Calculated properties

Calculations on BAl$_{3}$P$_{2}$As$_{2}$ (space group Pmm2) with GFN1-xTB (tight binding) yield a lowest q = 0 optical phonon frequency ν$_{opt}$ (minus sign if imaginary) of 54.06 cm^-1.